Simulation summary

SrAl2Te2Se2 in Pnc2, #30 was studied in PBE0, where its computed bandgap equals 3.63 eV.
Within HSEsol, ScAgCuZn in F-43m, #216 is found to have a computed bandgap of 0.00 eV.
Co2PtNi in I4/mmm, #139 (under biaxial strain of -3% in the (100) plane) was studied in HISS (remark: doubtful: the run may have ended in a false, metastable or unconverged electronic or spin state), where its total magnetic moment per atom equals 1.35 μB/atom.
LiCaAs in P-6m2, #187 was studied in PET-OMat-S (machine-learned potential), where its frequency of the lowest Γ-point optical mode (negative values denote imaginary frequencies) equals 93.72 cm^-1.
Within PET-MAD-S 1.6+D3(BJ) (machine-learned potential), Sc4In2YN7 in R3m, #160 is found to have a mean atomic volume of 12.0 Å^3/atom.
Cu2ZrCl6 in R3, #146 was studied in r²SCAN+D3(BJ), where its heat of formation equals -1.45 eV/atom.
BeZnI2Br2 in C2, #5 was studied in r²SCAN+D3(BJ), where its highest zone-center phonon frequency of the computed cell equals 481.6 cm^-1 and its mixing enthalpy with respect to I222 BeZnI4 and I222 BeZnBr4 equals 3.451 meV/atom.
MgCd3Zn2Se6 in P3m1, #156 (under biaxial strain of +2.4% in the (11-20) plane) was studied in DD-r²SCANH, where its computed bandgap equals 2.04 eV.
SrIr2Zn in R-3m, #166 was studied in GGA-PBEsol, where its elastic tensor component C13 equals 10.74 GPa, its elastic tensor component C33 equals 137.9 GPa, its elastic tensor component C44 equals 7.29 GPa, its Drude ħω_p (ab-plane component) equals 2.969 eV, its Drude plasma energy ħω_p along the c axis equals 1.101 eV and its orientation-averaged ρλ product equals 22.02 10⁻¹⁶ Ω m².
InScGe2O7 in C2, #5 was studied in r²SCAN+rVV10, where its mean atomic volume equals 12.6 Å^3/atom.
Within PBEsol0, Zr2TiGeO8 in Imm2, #44 is found to have a computed bandgap of 4.47 eV.
Within HSE03, PbHgS2 in Pmc2_1, #26 (remark: doubtful) is found to have a harmonic average of the effective mass of holes over crystal directions of 0.760 m_e.
ScCu2Ga in P4/mmm, #123 was studied in HSE12, where its bulk elastic modulus equals 93 GPa.
LuCuSn in P6_3/mmc, #194 was studied in PET-OMAD-S (machine-learned potential) (remark: without LO-TO splitting), where its highest phonon wavenumber at q = 0 (without LO–TO splitting) equals 198 cm^-1.
Within GGA-PBEsol, Nb4AsP3 in C2 (+0.75% biaxial strain in the (001) plane) (remark: without LO-TO splitting) is found to have a highest phonon wavenumber at q = 0 (without LO–TO splitting) of 396 cm^-1.
Within GGA-PBEsol, NbMo2Pt in Ama2, #40 is found to have a heat of formation of -0.23 eV/atom.
Within GW (G0W0 from r²SCAN), CuAl2AsS2 in I-4m2, #119 (lattice fixed to that of CuAl2AsSe2) is found to have a computed bandgap of 1.39 eV.
Ca3La3Rh3PdPt2 in C2, #5 was studied in optB88-vdW, where its average DOS within approximately ±0.4 eV of the Fermi level equals 0.379 states/eV per atom.
Within MACE-MPA-0+D3(BJ) (machine-learned potential), Cd3Hg2Se5 in I-4m2, #119 (+2% strain applied along the [100] axis) is found to have a frequency of the lowest Γ-point optical mode (negative values denote imaginary frequencies) of 14.14 cm^-1.
Within vdW-DF-C09, Cu2ZnSnSe4 in I-42m (-2.4% uniaxial strain along [110]) is found to have a frequency of the lowest Γ-point optical mode (negative values denote imaginary frequencies) of 42.62 cm^-1.
Zr3AlCN in P-3m1 was studied in SCAN+rVV10 (remark: doubtful: it includes the strain energy of another functional's geometry), where its heat of formation equals -1.20 eV/atom.
Within DFT-LDA, SrPbSe2 in R-3m is found to have a harmonic average of the effective mass of holes over crystal directions of 0.338 m_e.
LaCoNiP2 in I-4m2 was studied in GGA-PBEsol, where its shear sound speed (polycrystalline) equals 2.590 km s⁻¹ and its Debye temperature ΘD from the average sound velocity equals 346.7 K.
Within PBEsol+U, KMgZnBO3Br2 in R3, #146 (remark: doubtful: it includes the strain energy of another functional's geometry) is found to have a mixing enthalpy with respect to R32 KZn2BO3Br2 and R32 KMg2BO3Br2 of -1.370 meV/atom.
Within MACE-MPA-0 (machine-learned potential), TaMoIrPt in Pmmm, #47 is found to have a bulk elastic modulus of 293 GPa.
Within PBEsol+D3(BJ), AgHg2BS4 in Pmn2_1, #31 (remark: doubtful: it includes the strain energy of another functional's geometry) is found to have a heat of formation of -0.32 eV/atom.
BaScTe3 in C2/m, #12 was studied in DFT-LDA (remark: doubtful: it includes the strain energy of another functional's geometry), where its heat of formation equals -1.24 eV/atom.
Within r²SCAN+rVV10, CuAu-ordered CuAlSe2 in P-4m2, #115 is found to have a heat of formation of -0.64 eV/atom.
Within HSE, Nb2BSb in P6_3/mmc, #194 (lattice fixed to that of Nb2BAs) is found to have an average DOS within approximately ±0.2 eV of the Fermi level of 0.232 states/eV per atom.
Within MS-B86bl, Ca2Al2Se5 in Ima2, #46 is found to have a mean atomic volume of 25.3 Å^3/atom.
Fe7Mn in Im-3m, #229 was studied in SevenNet-0 (machine-learned potential), where its Hill-averaged shear modulus GH equals 56.38 GPa, its isotropic Young's modulus in the Voigt–Reuss–Hill (VRH) scheme equals 144.0 GPa, its elastic tensor component C11 equals 122.9 GPa, its elastic tensor component C12 equals 99.83 GPa, its elastic tensor component C44 equals 137.6 GPa and its ν (Hill average) equals 0.277.
Within BEEF-vdW, Li2MgZnAs2 in P-4m2, #115 is found to have a computed bandgap of 0.97 eV.